Calculated properties

With DFT-r2SCAN, we obtain for KCaAt3 (P63/mmc, No. 194) an energy of formation of -1.75 eV per atom.

Calculations on BaSr2Cu (P4mm, No. 99) with MS2 (remark: doubtful: it includes the strain energy of another functional's geometry) yield an energy of formation of 0.09 eV per atom.

With DFT-HSE06, we obtain for Cs2SrZnBi2 (P-4m2, No. 115) an energy of formation of -0.55 eV per atom.

Calculations on Mg3HgS2Te2 (P3m1, No. 156) with OFR2 yield an energy of formation of -0.92 eV per atom.

With RPA@PBEsol, we obtain for C15 LaRh2 (remark: doubtful: it includes the strain energy of another functional's geometry) an energy of formation of -0.62 eV per atom.

Calculations on LaBr2I (Cmcm) with DFT-HSE06 (remark: doubtful: it relaxed to a cell whose proportions differ from the given one's by over 8%) yield an energy of formation of -2.14 eV per atom.

With vdW-DF3-opt1, we obtain for IrCu2Al (F-43m, No. 216) an energy of formation of -0.31 eV per atom.

With DFT-HSE06, we obtain for Sr2IrGe (R3m, No. 160) (remark: doubtful: it includes the strain energy of another functional's geometry) an energy of formation of -0.50 eV per atom.